{"formula": "β-Si3N4(0001) with 6.0 NH2 and 6.0 NH per nm²", "case": "Al atom (bonded to O and 2 C, and to N of the surface) of intact adsorbed AlMe2(OiPr), coverage 0.67 per nm²", "xc": "r²SCAN+rVV10", "r(Al-O) [Å]": 1.77, "r(Al-C) [Å]": 1.98, "interatomic distance of the Al-N bond (adsorbate to substrate) [Å]": 1.99, "z coordinate relative to the highest non-hydrogen atom of the slab without adsorbate [Å]": 1.9}